PBEsol gives a substitutional Si impurity at the Al site (SiAl) in Bi2FeAlO6 in R3 (1-in-4 replacement) a total magnetic moment per cell of 19 μB and a maximum spin magnetic moment on a single atom of 3.907 μB.
r²SCAN predicts that Ni substituting for Co in CoSb3 in Im-3 (25% Ni) (remark: doubtful: the moment doesn't fit the electron count, so bands are partly filled on this k-mesh) has a total magnetic moment per cell of 0.750 μB and a maximum spin magnetic moment on a single atom of 0.242 μB.
r²SCAN+D4 gives a substitutional P impurity at the S site (PS) (site 1 of 5) in Zn6S5Se in Cm (1-in-10 replacement) (remark: doubtful) a total magnetic moment per cell of 0.226 μB and a maximum spin magnetic moment on a single atom of 0.047 μB.
PBE0 gives a substitutional P impurity at the S site (PS) (site 5 of 5) in Sn4S7Se in Pm (with 7.14% phosphorus) (remark: doubtful) a total magnetic moment per cell of 0.498 μB and a maximum spin magnetic moment on a single atom of 0.148 μB.
PBE+D3(BJ) gives a substitutional P impurity at the S site (PS) (site 3 of 3) in Sn2S3Se in P3m1 (1-in-12 replacement) (remark: doubtful: the moment doesn't fit the electron count, so bands are partly filled on this k-mesh) a total magnetic moment per cell of 0.561 μB and a maximum spin magnetic moment on a single atom of 0.127 μB.
r²SCAN+D3(BJ)-ATM gives a neutral vacancy on the Sc sublattice (VSc) (site 2 of 3) in InScN2 in Cm (supercell size: 36 atoms) a total magnetic moment per cell of 3 μB and a maximum spin magnetic moment on a single atom of 0.617 μB.
PBE+D3(BJ) predicts that a substitutional As impurity at the Se site (AsSe) (site 2 of 2) in Al4TeSe2S in P3m1 (1-in-8 replacement) (remark: doubtful: the moment doesn't fit the electron count, so bands are partly filled on this k-mesh) has a total magnetic moment per cell of 0.557 μB and a maximum spin magnetic moment on a single atom of 0.062 μB.
LAK gives neutral H at an interstitial site (H_i) in GeSi2N4 in P21/m (supercell size: 28 atoms) (remark: doubtful) a total magnetic moment per cell of 1 μB.